formula  symmetry  system  method  remark  energy of substitution [eV]
BaSrTi2O6 (BST 50/50)  I4mm  N substituting for O (NO) (6-fold site), substitution level 1/24  DFT (PBEsol)  -  5.2
WRuSi  P31m  As substituting for Si (AsSi) (3-fold site), substitution level 1/9  r2SCAN meta-GGA  -  1.1
willemite-II Si3N4  I-43d  C substituting for N, 1 in 16  PBE+D3  doubtful: it includes the strain energy of another functional's geometry  3.1
Hf3ZrC4  R-3m  Nb substituting for Hf (site 2 of 2), 1 in 12  DFT (PBE)  -  0.6
Ti4C3N  Pm-3m  S substituting for N (SN), substitution level 1/4  SevenNet-l3i5 (machine-learned potential)  -  0.7
W3MoS8  Pmm2  P substituting for S (PS) (site 2 of 4), substitution level 1/16  DFT-LDA  doubtful: it includes the strain energy of another functional's geometry  2.1
SrAuSi3  I4mm  As substituting for Si (AsSi) (5-fold site), substitution level 1/15  r2SCAN meta-GGA  -  -0.1
Mg3Al2O6  R3m  Ag substituting for Mg (AgMg) (site 2 of 3), substitution level 1/12  DFT (PBEsol)  -  6.5